According to r2SCAN meta-GGA, KSrSiTe3 (C2/m, #12) has a mean atomic volume of 39.0 Å³ per atom.
At the r2SCAN meta-GGA level, NaTaTe2 (P63/mmc, #194) shows a bulk modulus B of 51 GPa.